Calculated properties

| crystal | symmetry | theory | average volume per atom [Å³ per atom] |
|---|---|---|---|
| CuVCl4 | P2/m | r²SCAN+U+rVV10 | 21.0 |
| Y$_{3}$Sc$_{3}$IrSi$_{2}$ | P$\bar{6}$2m | DFT (r2SCAN) | 22.6 |